Q: What does ωB97M-V/SMD//B3LYP-D4 give for the first intermediate in the aqueous cleavage of the Ti-O bond of Ti(OSiH3)2(OH)-OSiH3 (a cluster model of a silicate of Ti) by F⁻ (3 further explicit waters, etchant at 1 mol/L, a path on which the metal first binds the new group; at this point: with the bond whole and a new group other than water on the metal)?
A: The Ti-O WBO (bond to leaving group) is 0.77, the IAO atomic charge at the Ti centre is 1.49 e, the leaving-oxygen IAO charge is -0.92 e and the Ti-F Wiberg bond order (new bond) is 0.62.

Task: estimate the ωB97M-V/SMD//B3LYP-D4 result for the second transition-state structure of H₃PO₄-mediated Ti-O bond rupture in aqueous TiF₃-OSi(OH)₃ (Ti silicate cluster) (3 further explicit waters, etchant at 1 mol/L, a path on which the metal first binds the new group; at this point: H transfer).
Answer: Ti-O WBO (bond to leaving group) 0.40, IAO atomic charge at the Ti centre 1.62 e and leaving-oxygen IAO charge -0.92 e